[HSE06] hafnon (HfO4Si), P_Si, charge 0, spin 1/2, about C2 symmetry, nucleus: P with 4 O at 1.60 to 1.68 Å, part of the defect and with the most spin (remark: this charge is never the stable one; the isotropic part lacks core polarization): eigenvalue of A(³¹P) closest to zero = 2808 MHz, middle principal phosphorus-31 HFC value by magnitude = 2850 MHz, largest-magnitude principal value of the ³¹P hyperfine tensor = 3218 MHz
[HSE06] zincblende InP, P_i, charge +2, spin 1/2, about C3v symmetry, nucleus: P with 1 P at 2.34 Å and 4 In at 2.63 to 2.75 Å, 2.34 Å from the atom with the most spin, mean of 3 alike (remark: this charge is never the stable one; the isotropic part lacks core polarization): eigenvalue of A(³¹P) closest to zero = 34.7 MHz, middle principal phosphorus-31 HFC value by magnitude = 35.3 MHz, largest-magnitude principal value of the ³¹P hyperfine tensor = 110 MHz